Simulation summary

## BeZnO2 in P3m1, biaxially strained by +1.5% in the (0001) plane
GW (G₀W₀@PBE) results
calculated E_gap: 4.11 eV

## Zn2AsF in R3m, at 10 GPa
DFT-PBE results
calculated E_gap: 0.52 eV

## CrB-type strontium monosilicide, biaxially strained by +2.4% in the (100) plane
DFT-PBE results
near-Fermi-level density of states (DOS, window half-width ≈ 0.2 eV): 0.375 states/eV per atom
elastic strain energy: 7.982 meV atom⁻¹
mean in-plane normal stress in the tension-positive convention: 1.831 GPa

## rock-salt BaSe in Fm-3m
GW (G₀W₀@LDA) results
calculated E_g^dir: 3.245 eV
expt.: smallest direct gap = 3.66 eV (NaCl type, single crystal, 2 K, direct gap at X point)

## Ti4Pt3NiGe4 in R3m
DFT (LDA) results
m_e*: 2.17 m_e

## aluminum antimonide in F-43m, uniaxial strain ∥ [111]: +0.5%
DFT-PBEsol results
remark: doubtful: the k-points may have missed a band edge, or a crossing of bands
m_e*: 0.34 m_e
expt.: unstrained AlSb (zincblende, F-43m): electron mass = 0.4 m_e

## RuNiAl4 in R-3m
DFT (r2SCAN) results
volume per atom: 15.8 Å3/atom

## SnYSbS4 in I-4m2
PET-OMAD-S (machine-learned potential) results
wavenumber of the lowest-lying optical phonon at the Brillouin zone centre (negative if imaginary): -99.40 cm-1